Calculated properties

alpha-Al2O3 (R-3c), As on Al's site, neutral | DFT-PBEsol | smallest eigenvalue of the on-site force-constant matrix of As 16.3 eV/Å² | on-site force constant of As along the intermediate principal axis 18.9 eV/Å² | maximum principal value of the onsite force-constant tensor Φii of the arsenic atom 18.9 eV/Å²
cubic BAs (F-43m) | hybrid DFT (HSE06) | As self-force constant (same in all directions) 21.1 eV/Å²
GaInO₄Zn (R3m, #160), As-on-In substitution (As(In)), ordered model, q = +2 | DFT (r2SCAN) | smallest eigenvalue of the on-site force-constant matrix of As 22.9 eV/Å² | on-site force constant of As along the intermediate principal axis 28.5 eV/Å² | maximum principal value of the onsite force-constant tensor Φii of the arsenic atom 28.5 eV/Å²
beta-N₄Si₃, As-on-Si substitution (As(Si)), q = -1, As displaced from the lattice site on relaxation, similar to a vacancy–interstitial complex | hybrid DFT (HSE06) (remark: its small supercell probably lowers the symmetry) | smallest eigenvalue of the on-site force-constant matrix of As 17.9 eV/Å² | on-site force constant of As along the intermediate principal axis 21.7 eV/Å² | maximum principal value of the onsite force-constant tensor Φii of the arsenic atom 31.1 eV/Å²